amorphous Al2O3 with a surface OH concentration of 7.2 × 10¹⁴ cm⁻², etch step *Al + *OH + HF(g) → *Al-F + H2O(g) (HF turning OH into H2O), surface area of 1.11 nm² per cell by HSE06-D3(BJ)//r²SCAN+rVV10 (remark: not checked against measurements; a better way to the gas may need less; one patch of a glass that a learned potential made; other bonds change too; the surface is metastable, as it has a lower form) => product desorption energy 0.68 eV
bare (001) surface of monoclinic WO3, etch step *W + *OH + HBr(g) → *W-Br + H2O(g) (HBr turning OH into H2O; once the site has reacted with 1 HBr), surface area of 1.08 nm² per cell by rev-vdW-DF2//r²SCAN+rVV10 (remark: not checked against measurements; a better way to the gas may need less) => product desorption energy 1.02 eV
hydroxylated β-Ga2O3(010) (5.8 nm⁻² terminal OH, 5.8 nm⁻² bridging OH), etch step *Ga + *OH + HI(g) → *Ga-I + H2O(g) (HI turning OH into H2O), simulation cell of 1.37 nm² by HSE06-D3(BJ)//r²SCAN+rVV10 (remark: not checked against measurements; a better way to the gas may need less) => desorption energy of the gas-phase product 1.25 eV
(0001)-oriented β-Si3N4 capped with F and NH at respective areal densities of 6.0 and 6.0 per nm², etch step (*N)SiF3 + COF2(g) → *N(COF) + SiF4(g) (COF2 breaking the last Si-N back bond; once the site has reacted with 2 HF), simulation cell of 1.50 nm² by HSE06-D3(BJ)//r²SCAN+rVV10 (remark: not checked against measurements; a better way to the gas may need less) => desorption energy of the gas-phase product 0.31 eV
W(110) whose terrace holds 0.9 Cl atoms per nm², etch step *WCl2 + *Cl → WCl3(g) (the W is an adatom, and takes Cl from the terrace), surface area of 1.13 nm² per cell by rev-vdW-DF2//r²SCAN+rVV10 (remark: not checked against measurements; its electronic state is in doubt; the open-shell product is less sure) => product desorption energy 5.75 eV
amorphous SiO2 with 4.1 F per nm², etch step (*O)SiF3 + Cl(g) → *O• + SiClF3(g) (Cl• breaking the last Si-O back bond, from the Si side; once the site has reacted with 2 HF), at a site where one Si atom starts bonded to F at 1.56, F at 1.57, F at 1.57, O at 1.60 Å, 1.45 nm² cell by HSE06-D3(BJ)//r²SCAN+rVV10 (remark: not checked against measurements; one patch of a glass that a learned potential made; one site of one small amorphous model; the surface is metastable, as it has a lower form) => product desorption energy 0.53 eV
otherwise H-covered GaN(0001), strained by −3.0% in its plane, reaction NH3(g) + CH3* → NH2* + CH4(g) (exchange with a surface group; the molecule's H atom bonds to the surface group's C atom, and the rest of the molecule stays on the surface) at a surface Ga atom, H on three top atoms in four, a neighbouring Ga bears H, 0.99 nm² cell by r²SCAN+rVV10 (remark: not checked against measurements; includes a rearrangement after desorption) => desorption energy of the gaseous product -0.23 eV
(110) face of GaP with no preadsorbed species, etch step *PH2 + *PH → *P + PH3(g) (PH3 forming from PH2 and a neighbouring PH; once the site has reacted with 3 HF), simulation cell of 1.25 nm² by HSE06-D3(BJ)//r²SCAN+rVV10 (remark: not checked against measurements; a better way to the gas may need less; the product's form varies between like surfaces) => desorption energy of the gas-phase product 1.50 eV
(110)-oriented RuO2 with a clean surface, etch step *OH + *OH → *O + H2O(g) (H2O forming from OH and a neighbouring OH; once the site has reacted with 2 HCl), surface area of 1.18 nm² per cell by r²SCAN+rVV10 (remark: not checked against measurements; a better way to the gas may need less; r2SCAN+rVV10's magnetism here may be an artefact) => product desorption energy 2.15 eV